Simulation summary

Crystal, System, Theory, Remark, Result
hydrogen-passivated Si₀.₅Ge₀.₅(100)-2×1 surface with a single H bonded to every dimer atom, "etch step (*Ge)2(*SiH)Ge• + SF4(g) → (*Ge)2(*SiH)GeF + SF3(g) (the dangling bond taking F from SF4), simulation cell of 1.22 nm²", r²SCAN+rVV10, a structure isn't fully relaxed; one random arrangement of the alloy, ZPE contribution to the overall reaction energy (reactants and products both separated) -0.06 eV
amorphous phase of Y₂O₃, "reaction Y-O + HCl → Y-Cl + H-O of one molecule with one Y-O bond, for a single typical 2.23 Å bond, target Y 6-fold coordinated by O, leaving O 4-fold by Y at 104°, 110° and 115° to the bond", r²SCAN+rVV10, a learned potential made the glass; other bonds change too; the molecule falls apart with no barrier; the attacked bond doesn't fully break; counted from a lower form of the glass, zero-point vibrational energy correction to the reaction energy (isolated molecule and bare glass as reactants) 0.15 eV
pristine (010) facet of β-phase Ga₂O₃, "etch step *GaCl2 + HCl(g) → *GaCl2-Cl + H (on 1 O), where Cl is shared with Ga (HCl splitting its H-Cl bond; once the site has reacted with 2 HCl), simulation cell of 1.37 nm²", r²SCAN+rVV10, "other bonds change too; the surface is metastable, as it has a lower form", vibrational zero-point correction to the product energy with respect to the infinitely separated reactants 0.14 eV
amorphous phase of In₂O₃, "reaction In-O + NH3 → In-NH2 + H-O of one molecule with one In-O bond, 2.15 Å bond (low-product choice), In attacked with 6 O neighbours, leaving O with 4 In neighbours at 95°, 103° and 124° to the bond", r²SCAN+rVV10, a learned potential made the glass; other bonds change too, zero-point vibrational energy correction to the reaction energy (isolated molecule and bare glass as reactants) 0.10 eV